Simulation summary

We ran r²SCAN on Al3IrNi2La3 (P-62m) and found that its net spin moment is 0.00 Bohr magnetons per atom.

When Si with 3.5×10¹⁴ cm⁻³ P is calculated with effective-mass theory with HSE06 parameters and dopant level, in ionisation statistics, the impurity freeze-out temperature is 52.8 K.

We ran r²SCAN on the (101) face of MnWB (Pnma) and found that its E_vac − E_F is 4.49 eV.

When Cs4GeO4 (C2/c) is calculated with B3LYP, the formation enthalpy is -1.66 eV/atom.

When calcium ferrite-type CaAl2O4 (Pnma) is calculated with DD-r²SCANH, the E_g^dir − E_g (DD-r2SCANH) is 0.00 eV.

We ran r²SCAN+rVV10 on ZrHf3CsN5 (R3m) and found that its cell volume per atom is 13.7 A^3/atom.

We ran r²SCAN+rVV10 on NbAu3Te4 (P-43m) and found that its cell volume per atom is 29.9 A^3/atom.

When Cd(OH)2 (P-3m1) is calculated with r²SCAN+rVV10, the ρ_calc is 5.01 g/cm³, the E_compound − E_competing phases is -21 meV atom⁻¹ and the E_coh per atom is 3.53 eV/atom. Experimentally, it has a density of 4.79 g/cm³ (given as specific gravity).

When In4AsP3 at +1.5% strain is calculated with GGA-PBEsol, the ΔE_f relative to the binaries is 4.5 meV atom⁻¹.

We ran r²SCAN on sodium fluoride (P63/mmc) and found that its K_0 is 54 GPa. In the lab, NaF (Fm-3m) shows a bulk modulus of 46.48 GPa (298 K, isothermal).

When the (010) surface of NbO2Br (Cmcm) is calculated with band alignment in G0W0 (on r²SCAN's bands), the quasiparticle ionisation energy (IE) from G_0W_0 is 8.36 eV and the depth of the G0W0 conduction band minimum below the vacuum level at the most stable surface is 5.85 eV.

When the (0001) face of AgPd2Cs (R-3m) (another cut of the same face) is calculated with r²SCAN, the γ_surf is 0.43 J/m^2.